| compound | space group | system | theory | remark | static dielectric constant κ | lab value |
|---|---|---|---|---|---|---|
| tetragonal Ba2Cl2FH | P-4m2, No. 115 | on the lattice of Sr2HFCl2 | DFT-PBEsol | - | 6.8 | - |
| triclinic Na2Rb2S3SeZr | P1, No. 1 | - | DFT-r2SCAN | - | 5.9 | - |
| GeSe2 | Fdd2 | - | DFT-r2SCAN | - | 9.2 | - |
| Rb5LiO6 | Imm2 | - | DFT-PBEsol | - | 6.0 | - |
| SrSi4O9 | C2 | - | DFT-r2SCAN | - | 8.9 | - |
| rhombohedral GeHf5N8 | R-3m, No. 166 | - | DFT-PBEsol | doubtful | 67.4 | - |
| cubic AuBaBiSr | F-43m, No. 216 | - | DFT-PBEsol | doubtful | 39.5 | - |
| Li2In2STe3 | C2 | - | DFT-PBEsol | - | 10.1 | - |
| trigonal Cl2HK3 | P-3m1, No. 164 | +0.75% uniaxial strain along [11-20] | DFT-r2SCAN | - | 5.7 | - |
| rhombohedral BiBr6K2Li | R3, No. 146 | - | DFT-r2SCAN | - | 18.0 | - |
| orthorhombic CdMgTe3Zn | Imm2, No. 44 | - | DFT-r2SCAN | - | 9.5 | - |
| AcAgOSe | P4/nmm | +1.5% biaxial strain in the (110) plane, other dimensions held | DFT-PBEsol | doubtful | 22.2 | - |
| orthorhombic CuH3Sr | Cmc2_1, No. 36 | at 2.5 GPa | DFT-r2SCAN | - | 11.1 | - |
| cotunnite HfO2 | Pnma, No. 62 | +2.4% biaxial strain in the (001) plane | DFT-PBEsol | - | 32.8 | HfO2 (phase not stated): static permittivity = 25 (gate dielectric) |
| tetragonal CaCsH4Rb | I4mm, No. 107 | +4.5% shear strain between [100] and [001] | DFT-r2SCAN | - | 8.4 | - |
| vacancy-ordered double perovskite Cl6Rb2Ti | - | - | DFT-r2SCAN | - | 6.9 | - |